First-principles data

NaMgZnBeScSe5 (space group P1) by r2SCAN → formation energy -1.3 eV per atom
LiGeO2F (space group P21/m) by r²SCAN+rVV10 → formation energy -2.4 eV per atom
Rb3ScAs2 (space group Ibam) by r2SCAN → formation energy -0.8 eV per atom
La2Y3Ni10Rh2 (space group Imm2) by PBEsol → formation energy -0.4 eV per atom
Cs2PtTe2S (space group P1) by r²SCAN+rVV10 → formation energy -0.9 eV per atom
GdIn13Se21 (space group P3) by r²SCAN+rVV10 → formation energy -0.8 eV per atom
YZrGe2 (space group Amm2) by r²SCAN+rVV10 → formation energy -0.9 eV per atom
Sc3HfZrCN4 (space group P63mc) by r2SCAN → formation energy -1.8 eV per atom
CrWO6 (space group C2/m) by r²SCAN+rVV10 → formation energy -1.9 eV per atom
BaMgGa (space group P4/nmm) by r2SCAN → formation energy -0.4 eV per atom
BaBe2As2 (space group I4/mcm) by r²SCAN+rVV10 → formation energy -0.7 eV per atom
Sr23MoSi7PO8 (space group Pm) by r²SCAN+rVV10 → formation energy -1.5 eV per atom